{"compound": "one F atom on free-standing monolayer 1H-MoS2 lacking two S atoms, one from each face and as near each other as possible", "method": "rev-vdW-DF2 on r2SCAN+rVV10 geometries", "remark": "r2SCAN+rVV10 missed the one such barrier measured; bonds of the sheet break open; only between two bound sites, not for getting free; leaving the opening costs more; partly strain, at r2SCAN+rVV10's lattice constant", "barrier to cross the sheet from the site where it first adsorbs [eV]": 2.39}
{"compound": "single Cs atom on suspended single-layer 1T-HfS2 with one V_S in the top face", "method": "HSE06+rVV10 on r2SCAN+rVV10 geometries", "remark": "not checked against measurements; may not be converged", "through-layer migration barrier for an atom landing on the upper face, relative to its landing site [eV]": 6.04, "through-layer migration barrier for an atom landing on the lower face, relative to its landing site [eV]": 5.83}
{"compound": "single Hf atom on free-standing ML 1H-MoSe2 with a pair of nearest-neighbour vacant Se columns", "method": "HSE06+rVV10 on r2SCAN+rVV10 geometries", "remark": "not checked against measurements; leaving the opening costs more", "activation energy for penetration of the sheet from the site where it lands [eV]": 1.25}
{"compound": "one Se atom on free-standing monolayer 1H-MoS2 lacking two S atoms, one from each face and as near each other as possible", "method": "r2SCAN+rVV10", "remark": "r2SCAN+rVV10 missed the one such barrier measured; bonds of the sheet break open; only between two bound sites, not for getting free; assumes that the spin changes freely", "barrier to cross the sheet from the site where it first adsorbs [eV]": 3.60}
{"compound": "single V atom on unsupported 1H-phase MoSe2 monolayer with a Mo vacancy and three of the Se atoms bonded to it also missing, cut from the upper face", "method": "rev-vdW-DF2 on r2SCAN+rVV10 geometries", "remark": "not checked against measurements; leaving the opening costs more", "through-layer migration barrier for an atom landing on the upper face, relative to its landing site [eV]": 0.76, "through-layer migration barrier for an atom landing on the lower face, relative to its landing site [eV]": 0.76}